Simulation summary

When the (11-20) surface plane of hexagonal TlY$_2$CsSe$_4$ in #187 (4.1 Å thick film) is calculated with GGA-PBEsol, the valence band maximum below the vacuum level is 5.19 eV.

When the (100) surface plane of tetragonal Al$_3$PAs$_2$ in #119 (4.0 Å thick film) is calculated with BLYP, the valence band maximum below the vacuum level is 5.25 eV.

We ran LAK on the (11-20) surface plane of rhombohedral potassium azide in #166 (10.3 Å thick film) and found that its valence band maximum below the vacuum level is 4.98 eV.

When a sheet of ZnMoF6 in C2/m (2 layers) is calculated with HSE, the valence band maximum below the vacuum level is 7.78 eV.